First-principles data

(3 OH + 1 H2O) per 4 top Ga atoms on GaN(0001), butanethiol adsorbed, simulation cell cross-section 1.05 nm² | r2SCAN+rVV10 (remark: the polar slab has an unscreened field; the slab has a lower form) | shortest adsorbate–surface S–H distance (S of the adsorbate, H of the surface): 2.25 Å | shortest adsorbate–surface H–O distance (H of the adsorbate, O of the surface): 2.01 Å | net Bader charge of the adsorbed molecule: 0.03 e
amorphous Si3N4 with 4.3×10¹⁴ cm⁻² NH2 and 4.3×10¹⁴ cm⁻² NH, 1,2-ethanedithiol adsorbed, simulation cell cross-section 1.16 nm² | r2SCAN+rVV10 (remark: one patch of a glass that a learned potential made; the slab has a lower form) | shortest adsorbate–surface S–H distance (S of the adsorbate, H of the surface): 2.67 Å | shortest adsorbate–surface H–N distance (H of the adsorbate, N of the surface): 2.38 Å | net Bader charge of the adsorbed molecule: -0.03 e